According to harmonic transition-state theory on r2SCAN+rVV10//rev-vdW-DF2, the reaction Si2Cl6* → SiCl2SiCl3* + Cl* on Ni-terminated δ-Ni2Si(100) (axes b < a < c) precovered with 3.8 Cl per nm² (surface cell area 1.05 nm²) (remark: the same calculation in rev-vdW-DF2 missed its lab check on clean surfaces' barriers; the layer rearranges into a higher form than its reference, and a lower one may exist; any barrier to entering the layer is left out; DFT didn't follow the whole path; may be too fast, as any rise to the separated fragments isn't counted) has a log10 of the probability of reaction per impinging gas molecule at 300 °C, provided the layer does not block it of 0.0.

According to r2SCAN-D4//ωB97X-D3(BJ), gaseous Cr(CO)4(SMe2) (name: tetracarbonyl(dimethyl sulfide)chromium) (remark: not checked against measurements) has a vertical first electron affinity of 1.31 eV, an electron affinity E(optimized neutral) − E(optimized anion) of 1.60 eV and a VDE of the anion of 1.85 eV.

At the r2SCAN with a full core hole level, an O atom (neighbours Ga at 1.86 Å (which has 4 O), Ga at 2.09 Å (4 O), In at 2.17 Å (6 O), In at 2.33 Å (6 O); 2.36 Å from the defect) at an O vacancy (charge 0; the missing O was bonded to 1 In and 2 Ga; nearest metals In at 1.5 Å, Ga at 1.6 Å, Ga at 2.4 Å, Zn at 2.7 Å and In at 3.4 Å) in In-Ga-Zn oxide (amorphous, 3:1:1 metal atomic ratio) (broadening of 1 eV, energy axis shifted so the ZnO peak matches experiment) (remark: such values missed their lab check; a learned potential made the glass) shows an E_onset (O K-edge, σ = 0.25 Mb) of 532.44 eV, an O K-edge absorption centroid position in the 528–548 eV window of 538.17 eV, an O K-edge XAS peak position (1st of 2 peaks) of 534.4 eV and a position of the 2nd of 2 oxygen K-edge absorption peaks of 538.4 eV.

According to r2SCAN meta-GGA, a Zn atom (bonded to 4 O; 3.19 Å from the defect) at interstitial H (charge -1; as H on metal; nearest metals Zn at 1.6 Å, Zn at 1.7 Å, Zn at 2.7 Å, In at 2.9 Å and Zn at 3.2 Å) in amorphous InZnO_x (In/Zn = 1/3) (remark: such values missed their lab check; a learned potential made the glass; usually not the lowest form at this charge; includes a lasting rearrangement of the glass) has a ⁶⁷Zn quadrupolar coupling constant C_Q of 17.1 MHz and a quadrupolar asymmetry of 0.28.

At the RPBE on r2SCAN+rVV10 geometries level, a ferroelectric o-phase (Pca21) ZrO2 (001) layer between two grounded W (110) contacts (8 cation planes thick, bcc W strained to fit the film, abrupt single-domain model, polarization counted from cubic fluorite, with 1/2 H added for each outermost cation at its top interface, polarized toward the top interface) (remark: the same calculation in HSE06 missed its lab check) shows an electron Schottky barrier height with polarization pointing away from the interface of 1.37 eV, a Φ_n (P pointing toward the interface) of 1.53 eV, a hole barrier height for polarization directed away from the interface of 2.58 eV and a p-type SBH (polarization into the interface) of 2.42 eV.

At the ωB97M-V/SMD//B3LYP-D4 level, the Ti(OH)3-NH2 + H2O2 reaction (aq, Ti–N cleavage, O–O retained, cluster model of oxidized Ti nitride surface) (3 additional explicit waters, etchant concentration 1 mol/L, via initial coordination of the entering group to the metal) (remark: this method missed its lab check; no saddle was found, so a constrained structure stands in for it; includes the metal's uptake of water; the metal may hold too few waters) shows a ΔG of TS1 for Ti-O bond formation at 25 °C with respect to the separate reactants of 0.5 kJ mol⁻¹.

According to HSE06 hybrid DFT, a vacant O site near the interface of orthorhombic-phase HfO2(100) on amorphous SiO2 (0.3 Å from interface 2 on the o-HfO2 side, site with 2 Hf and 1 Si neighbours) (remark: one site in one model; the defect moves or rebonds away from this site) has a net spin moment, q = +2 of 0.00 μ_B and a min. Si-Hf distance across vacancy (charge state +2) of 2.98 Å.

At the r2SCAN+rVV10 level, dual cation-doped m-Hf0.5Zr0.5O2 (P21/c) with Gd on 6.25% and Ti on 3.12% of cation sites and charge-compensating vacancies on 1.56% of O sites (fully relaxed Zr15Hf14Gd2TiO63 supercell, one special quasi-random structure) (remark: not checked against measurements) shows a mean electronic dielectric constant of 4.72.

According to ωB97M-V//r2SCAN+rVV10, Zr(NMe2)4 adsorbed on bare Cu2O(111) (adsorbed without dissociation, 0.81/nm²) (remark: not checked against measurements) has an adsorption energy (negative if bound) of -4.38 eV.

According to HSE06 hybrid DFT, an N vacancy near the interface of Si3N4 deposited on the polar faces of GaN (0.8 Å into the GaN from interface 2 (N-face (000-1) GaN against Si3N4), site bonded to 3 Ga + 1 Si) (remark: one site in one model; not converged with the cell's size; this method missed its lab check) has an E_t − E_v (+1/-1), GaN of 2.33 eV, an E_c − E(+1/-1), GaN of 0.88 eV, a +1/-1 trap level above the valence band edge of amorphous Si3N4 of 2.05 eV, an E_c − E(+1/-1), amorphous Si3N4 of 2.39 eV, an E_t − E_v (-1/-2), GaN of 3.14 eV and an E_c − E(-1/-2), GaN of 0.07 eV.

At the r2SCAN-D4/SMD//B3LYP-D4 with no outer waters level, the aqueous conversion of [Mn(CH2N5)2(H2O)4] (octahedral, sextet, ligand bound by 2 ring N) to [Mn(CH2N5)2(H2O)3] (trigonal bipyramidal, sextet, ligand bound by 2 ring N) (balanced by liquid water; ligand, in any protonation state: 5-aminotetrazolate) (remark: not checked against measurements) shows a standard Gibbs free energy change at 25 °C of 14.8 kJ mol⁻¹.

At the RPBE ΔSCF on r2SCAN+rVV10 geometries level, a C atom (bonded to 3 H and C, and to Ti of the surface) of intact adsorbed SiH3(NiPr2) on clean C54-TiSi2(001) slab (at a coverage of 0.64/nm²) (remark: not checked against measurements; the thin slab distorts; the surface is metastable, as it has a lower form; a bond of the surface opens) shows a vacuum-referenced C 1s binding-energy shift (work function of the adsorbate-free surface added) vs. gas-phase SiH3(NiPr2) (C bonded to 3 H and C) of -1.56 eV.